We ran r2SCAN meta-GGA on Mg diffusion in bulk Ru (remark: this method missed its lab check) and found that its energy of the substitutional Mg above the most stable state of Mg there is 0.00 eV and its energy of the pair of substitutional Mg and a vacancy on Ru sites above the most stable state of Mg there is 2.55 eV.

We ran RPBE on lattice diffusion of Mg in Ir (remark: the same calculation in r2SCAN missed its lab check) and found that its energy of the substitutional Mg above the most stable state of Mg there is 0.00 eV and its energy of the pair of substitutional Mg and a vacancy on Ir sites above the most stable state of Mg there is 1.51 eV.

When boundary diffusion of Mg in fcc Rh along the Σ11 (113)[1-10] symmetric tilt boundary is calculated with RPBE (remark: the same calculation in r2SCAN missed its lab check), the energy of the substitutional Mg above the most stable state of Mg there is 0.00 eV and the energy of the pair of substitutional Mg and a vacancy on Rh sites above the most stable state of Mg there is 1.01 eV.